Computed values

Q: What does HSE06 give for C substituting for N (next to 2 Ga and 2 Sc) in ScGa3Al2N6 [Cm] (5.56% C)?
A: The calculated gap between filled and empty levels is 2.097 eV, the net spin moment of the cell is 1 μB and the largest spin moment on one atom is 0.386 μB.

Task: estimate the PBEsol result for a (010) slab of Fe$_{4}$Ni [Fmmm, no. 69] (7.8 Å slab).
Answer: mean distance to the nearest neighbour 2.402 Å, distance between the film's outermost nuclei 5.897 Å and shortest distance between two atoms 2.373 Å